DFT results

## monoclinic Rb2TlInO4 in P2/m, neutral missing In atom, 32-atom cell
WC results
net magnetic moment of the simulation cell (spin only): 3 μ_B
maximum spin magnetic moment on a single atom: 0.282 μ_B

## hexagonal YGaO3 in P63cm, Se on the Ga site, 1 in 6
PBEsol results
net magnetic moment of the simulation cell (spin only): 1 μ_B